Computed values

At the PET-MAD-S 1.6 (machine-learned potential) level, ordered AlSb0.75As0.25 in R-3m (at 1.5 GPa) shows a lowest optical phonon frequency at Γ (imaginary shown as negative) of 57.53 cm-1.
At the PBEsol level, Zr2Ru in P-3m1 shows a lowest optical phonon frequency at Γ (imaginary shown as negative) of 108.0 cm-1.